{"compound": "tetragonal ordered SrHf0.5Ti0.5O3", "space_group": "P4/mmm", "method": "PBEsol", "lattice parameter a [Å]": 4.016, "unit cell dimension c [Å]": 7.962, "ρ_calc [g/cm3]": 6.433, "mean nearest-neighbour distance [Å]": 2.129}